First-principles data

- LiIr3 [Imm2]: RPBE (remark: not checked against measurements) G/A (ballistic) across (001) 0.816 ×10¹⁵ S/m², G/A (ballistic) across (100) 1.15 ×10¹⁵ S/m², G/A (ballistic) across (010) 0.697 ×10¹⁵ S/m², G/A (ballistic) across (110) 1.13 ×10¹⁵ S/m², G/A (ballistic) across (101) 1.08 ×10¹⁵ S/m², G/A (ballistic) across (011) 0.822 ×10¹⁵ S/m²